Computed values

Formula  Space group  Theory  Result
Sc2Mn5AlB2  #127  r2SCAN  Drude plasma frequency 3.02 eV; vF,rms 2.92 ×10⁵ m/s; resistivity–mean free path product (ρλ) 18.8 ×10⁻¹⁶ Ω m²; minimum plasma frequency 2.30 eV; maximum plasma frequency 4.11 eV; product of resistivity and electron mean free path along the most favourable axis 10.7 ×10⁻¹⁶ Ω m²
Gd2IrPb  #123  r2SCAN  Drude plasma frequency 4.04 eV; vF,rms 5.87 ×10⁵ m/s; resistivity–mean free path product (ρλ) 19.6 ×10⁻¹⁶ Ω m²; minimum plasma frequency 1.77 eV; maximum plasma frequency 4.79 eV; product of resistivity and electron mean free path along the most favourable axis 14.5 ×10⁻¹⁶ Ω m²
La5In2Sb  #140  r2SCAN  Drude plasma frequency 1.78 eV; vF,rms 2.06 ×10⁵ m/s; resistivity–mean free path product (ρλ) 34.8 ×10⁻¹⁶ Ω m²; minimum plasma frequency 1.53 eV; maximum plasma frequency 2.20 eV; product of resistivity and electron mean free path along the most favourable axis 24.6 ×10⁻¹⁶ Ω m²
Ni3BAs  C2/m  r2SCAN  Drude plasma frequency 3.51 eV; vF,rms 3.77 ×10⁵ m/s; resistivity–mean free path product (ρλ) 15.9 ×10⁻¹⁶ Ω m²; minimum plasma frequency 3.05 eV; maximum plasma frequency 4.20 eV; product of resistivity and electron mean free path along the most favourable axis 11.4 ×10⁻¹⁶ Ω m²
Ba2Sr6RhPt  #225  r2SCAN  Drude plasma frequency 2.41 eV; vF,rms 3.95 ×10⁵ m/s; resistivity–mean free path product (ρλ) 35.4 ×10⁻¹⁶ Ω m²; transport spin polarization -25 %
CaMg2Sn3  #65  r2SCAN  Drude plasma frequency 6.89 eV; vF,rms 11.0 ×10⁵ m/s; resistivity–mean free path product (ρλ) 12.1 ×10⁻¹⁶ Ω m²; minimum plasma frequency 5.23 eV; maximum plasma frequency 7.85 eV; product of resistivity and electron mean free path along the most favourable axis 9.88 ×10⁻¹⁶ Ω m²
MgAg6Zn3  #11  r2SCAN  Drude plasma frequency 7.59 eV; vF,rms 11.7 ×10⁵ m/s; resistivity–mean free path product (ρλ) 10.4 ×10⁻¹⁶ Ω m²; minimum plasma frequency 7.05 eV; maximum plasma frequency 8.15 eV; product of resistivity and electron mean free path along the most favourable axis 9.19 ×10⁻¹⁶ Ω m²
CaY4Ag5  P4/mmm  r2SCAN  Drude plasma frequency 4.41 eV; vF,rms 5.52 ×10⁵ m/s; resistivity–mean free path product (ρλ) 14.5 ×10⁻¹⁶ Ω m²; minimum plasma frequency 3.79 eV; maximum plasma frequency 4.69 eV; product of resistivity and electron mean free path along the most favourable axis 12.9 ×10⁻¹⁶ Ω m²